Simulation summary

With LAK, we obtain for La substituting for Zr in a TiN(001)/monoclinic ZrO2(010)/TiN(001) stack carrying 5.5 extra O atoms per nm² (10.8 Å from the electrode's outer plane at interface 1, in the monoclinic ZrO2, at a site bonded to 7 O, 9.2×10¹³ per cm²) (remark: one site in one model) a charge state of the defect when the electrode sets the Fermi level of -1 e, a defect-induced gain in Bader electrons of the electrode of -0.33 and a Bader charge of the La atom of 2.17 e.
With DFT-HSE06, we obtain for oxygen vacancy in TiN(001)/m-HfO2(010)/TiN(001) stack (+3.7 O/nm²) (7.0 Å from the electrode's outer plane at interface 1, in the monoclinic HfO2, at a site bonded to 4 Hf, 9.4×10¹³ per cm²) (remark: one site in one model; the charge is unsure) a charge state of the defect when the electrode sets the Fermi level of 2 e.
Calculations on N on O's site in a stack of amorphous SiO2 between Ru(0001) electrodes with 1.1 more O per nm² (9.7 Å from the electrode's outer plane at interface 1, in the amorphous SiO2, at a site bonded to 2 Si, 10.5×10¹³ per cm²) with DFT-r2SCAN (remark: one site in one model) yield a charge state of the defect when the electrode sets the Fermi level of -1 e, a defect-induced gain in Bader electrons of the electrode of -0.61, a Bader charge of the N atom of -2.34 e and a shortest bond length of the N atom, to Si of 1.7 Å.
With LAK, we obtain for oxygen vacancy defect in an amorphous HfO2 capacitor with top and bottom TaN(001) electrodes and 4.8 more oxygen atoms per nm² (6.1 Å from the electrode's outer plane at interface 2, in the amorphous HfO2, at a site bonded to 3 Hf, 8.0×10¹³ per cm²) (remark: one site in one model) a charge state of the defect when the electrode sets the Fermi level of 2 e and a defect-induced gain in Bader electrons of the electrode of 1.01.
Calculations on an O vacancy in a stack of monoclinic HfO2(010) between Mo(110) electrodes with 5.6 more O per nm² (9.8 Å from the electrode's outer plane at interface 1, in the monoclinic HfO2, at a site bonded to 3 Hf, 9.4×10¹³ per cm²) with DFT-r2SCAN (remark: one site in one model; another charge is nearly as low) yield a charge state of the defect when the electrode sets the Fermi level of 0.00 e, a defect-induced gain in Bader electrons of the electrode of 0.01 and a closest Hf-Hf approach across the vacancy of 3.28 Å.
Calculations on F on O's site in a stack of amorphous HfO2 between Pt(111) electrodes (9.0 Å from the electrode's outer plane at interface 1, in the amorphous HfO2, at a site bonded to 4 Hf, 9.9×10¹³ per cm²) with DFT-HSE06 (remark: one site in one model; run without spin) yield a charge state of the defect when the electrode sets the Fermi level of 1 e, a defect-induced gain in Bader electrons of the electrode of 0.46, a shortest bond length of the F atom, to Hf of 2.22 Å and a Bader charge of the F atom of -0.83 e.
Calculations on F_O in orthorhombic Hf0.5Zr0.5O2 between TiN(111) electrodes with 5.6 extra O per nm² (7.1 Å from the electrode's outer plane at interface 1, in the orthorhombic Hf0.5Zr0.5O2, at a site bonded to 2 Hf + 1 Zr, 6.3×10¹³ per cm²) with DFT-r2SCAN (remark: one site in one model; the oxide holds a little charge at the Fermi level) yield a charge state of the defect when the electrode sets the Fermi level of 0.00 e.
With DFT-HSE06, we obtain for O interstitial in a metal–insulator–metal stack of amorphous Al2O3 with Ru(0001) electrodes (8.3 Å from the electrode's outer plane at interface 1, in the amorphous Al2O3, 10.5×10¹³ per cm²) (remark: one site in one model; run without spin) a charge state of the defect when the electrode sets the Fermi level of -2 e, a defect-induced gain in Bader electrons of the electrode of -0.82, a shortest bond length of the O atom, to Al of 1.79 Å and a Bader charge of the O atom of -1.72 e.
With LAK, we obtain for an oxygen vacancy in a stack of (010)-oriented monoclinic HfO2 between two W(110) electrodes (7.0 Å from the electrode's outer plane at interface 2, in the monoclinic HfO2, at a site bonded to 3 Hf, 9.4×10¹³ per cm²) (remark: one site in one model) a charge state of the defect when the electrode sets the Fermi level of 0.00 e and a defect-induced gain in Bader electrons of the electrode of 0.05.
With LAK, we obtain for F on O's site in a stack of amorphous SiO2 between Mo(110) electrodes with 1.8 more O per nm² (9.1 Å from the electrode's outer plane at interface 1, in the amorphous SiO2, at a site bonded to 2 Si, 8.9×10¹³ per cm²) (remark: one site in one model; another charge is nearly as low) a charge state of the defect when the electrode sets the Fermi level of 0.00 e, a defect-induced gain in Bader electrons of the electrode of -0.03 and a Bader charge of the F atom of -0.88 e.
With DFT-r2SCAN, we obtain for La on Zr's site in a stack of orthorhombic Hf0.5Zr0.5O2 between W(001) electrodes with 6.0 more O per nm² (8.0 Å from the electrode's outer plane at interface 1, in the orthorhombic Hf0.5Zr0.5O2, at a site bonded to 7 O, 7.5×10¹³ per cm²) (remark: one site in one model) a charge state of the defect when the electrode sets the Fermi level of -1 e, a defect-induced gain in Bader electrons of the electrode of -0.40, a Bader charge of the La atom of 2.15 e and a shortest bond length of the La atom, to O of 2.24 Å.
Calculations on Al-for-Hf substitution in a monoclinic HfO2(001) stack with TaC(001) electrodes on both sides (8.7 Å from the electrode's outer plane at interface 1, in the monoclinic HfO2, at a site bonded to 7 O, 7.5×10¹³ per cm²) with LAK (remark: one site in one model) yield a charge state of the defect when the electrode sets the Fermi level of -1 e, a defect-induced gain in Bader electrons of the electrode of -0.39 and a Bader charge of the Al atom of 2.60 e.
With DFT-HSE06, we obtain for an oxygen vacancy in an O-excess (6.2 nm⁻²) stack of amorphous Al2O3 between W(110) electrodes (9.5 Å from the electrode's outer plane at interface 2, in the amorphous Al2O3, at a site bonded to 3 Al, 8.8×10¹³ per cm²) (remark: one site in one model) a charge state of the defect when the electrode sets the Fermi level of 0.00 e, a defect-induced gain in Bader electrons of the electrode of 0.01 and a closest Al-Al approach across the vacancy of 2.79 Å.
With DFT-r2SCAN, we obtain for an oxygen vacancy in an O-excess (1.8 nm⁻²) stack of amorphous SiO2 between W(110) electrodes (7.5 Å from the electrode's outer plane at interface 1, in the amorphous SiO2, at a site bonded to 2 Si, 8.8×10¹³ per cm²) (remark: one site in one model) a charge state of the defect when the electrode sets the Fermi level of 0.00 e, a defect-induced gain in Bader electrons of the electrode of 0.15 and a closest Si-Si approach across the vacancy of 2.42 Å.
With LAK, we obtain for a V_O in a TiN(001)-electrode stack of amorphous Al2O3 (5.4 Å from the electrode's outer plane at interface 1, in the amorphous Al2O3, at a site bonded to 3 Al, 8.6×10¹³ per cm²) (remark: one site in one model) a charge state of the defect when the electrode sets the Fermi level of 0.00 e and a defect-induced gain in Bader electrons of the electrode of -0.03.
Calculations on a V_O in a TaN(001)-electrode stack of amorphous Al2O3 (5.2 Å from the electrode's outer plane at interface 1, in the amorphous Al2O3, at a site bonded to 3 Al, 8.0×10¹³ per cm²) with DFT-r2SCAN (remark: one site in one model) yield a charge state of the defect when the electrode sets the Fermi level of 0.00 e, a defect-induced gain in Bader electrons of the electrode of 0.05 and a closest Al-Al approach across the vacancy of 2.42 Å.
With DFT-HSE06, we obtain for Al on Hf's site in a stack of amorphous HfO2 and amorphous SiO2 between TiN(001) electrodes with 1.7 more O per nm² (11.1 Å from the electrode's outer plane at interface 1 (with the amorphous HfO2) and 1.1 Å from the boundary between the oxides, in the amorphous HfO2, at a site bonded to 6 O, 8.6×10¹³ per cm²) (remark: one site in one model) a charge state of the defect when the electrode sets the Fermi level of -1 e, a defect-induced gain in Bader electrons of the electrode of -0.42, a shortest bond length of the Al atom, to O of 1.74 Å and a Bader charge of the Al atom of 2.59 e.
Calculations on an oxygen vacancy in an O-excess (6.2 nm⁻²) stack of amorphous Al2O3 between Mo(110) electrodes (9.6 Å from the electrode's outer plane at interface 2, in the amorphous Al2O3, at a site bonded to 3 Al, 8.9×10¹³ per cm²) with LAK (remark: one site in one model) yield a charge state of the defect when the electrode sets the Fermi level of 0.00 e.
Calculations on F-substituted O site in an a-Ta2O5 stack with TiN(001) electrodes on both sides and 5.2 more O per square nanometre (10.6 Å from the electrode's outer plane at interface 1, in the amorphous Ta2O5, at a site bonded to 2 Ta, 8.6×10¹³ per cm²) with LAK (remark: one site in one model) yield a charge state of the defect when the electrode sets the Fermi level of 1 e, a defect-induced gain in Bader electrons of the electrode of 0.29 and a Bader charge of the F atom of -0.77 e.